## single adatom of Ir at a step of type A (square microfacet) on Ru(0001)
transition-state theory on RPBE with PBEsol's prefactor results
remark: the same calculation in r2SCAN+rVV10 missed its lab check on barriers
Γ_hop per path on the terrace at 25 °C: 150 s⁻¹
Γ_hop per path on the terrace at 100 °C: 18000 s⁻¹
Γ_hop per path on the terrace at 250 °C: 3.9e+06 s⁻¹
Γ_hop per path on the terrace at 400 °C: 7.9e+07 s⁻¹

## Mo adatom at a close-packed step on Mo(110) with Cu at alternate step-edge sites
transition-state theory on PBEsol with r2SCAN+rVV10's prefactor results
remark: the same calculation in r2SCAN+rVV10 missed its lab check on barriers; the adatom is metastable, as it's lower once it enters or rearranges the surface; the added element's arrangement is assumed
Γ_hop per path on the terrace at 25 °C: 7.3 s⁻¹
Γ_hop per path on the terrace at 100 °C: 1500 s⁻¹
Γ_hop per path on the terrace at 250 °C: 610000 s⁻¹
Γ_hop per path on the terrace at 400 °C: 1.7e+07 s⁻¹

## a single Cu adatom at an A step (with a square microfacet), with Ru in every second site of its edge, of Cu(111)
transition-state theory on PBEsol results
remark: the same calculation in r2SCAN+rVV10 missed its lab check on barriers; the added element's arrangement is assumed
Γ_hop per path on the terrace at 25 °C: 5e+10 s⁻¹

## a single Rh adatom at a B step (with a triangular microfacet), with Ta in every second site of its edge, of Rh(111)
transition-state theory on RPBE with PBEsol's prefactor results
remark: the same calculation in r2SCAN+rVV10 missed its lab check on barriers; the added element's arrangement is assumed
Γ_hop per path on the terrace at 25 °C: 6.1e+08 s⁻¹
Γ_hop per path on the terrace at 100 °C: 3.2e+09 s⁻¹
Γ_hop per path on the terrace at 250 °C: 2.1e+10 s⁻¹
Γ_hop per path on the terrace at 400 °C: 6.1e+10 s⁻¹